First-principles data

We ran transition-state theory on r2SCAN+rVV10 (no better than guessing on published processes) on the initial uptake of tricarbonyl(trimethylenemethane)ruthenium after the inhibitor iodoethane (100 Pa; a layer with a one-molecule gap in each cell wherever it stays) on uncovered Ru(0001) compared with a SiOCH surrogate, methylated amorphous SiO2 carrying 2.8 Si-bound CH3 and 1.4 OH per nm² (10 Pa precursor partial pressure) (remark: this method missed its lab check on sticking probabilities; first steps on ideal surfaces, not a film's selectivity; one patch of a glass that a learned potential made; the slab may have a lower form; this approach missed its lab check on selectivity; uptake on Ru(0001) may be too high; uptake on SiOCH may be too low) and found that its log10(R_Ru(0001)/R_SiOCH) for uptake at 150 °C is 11.0.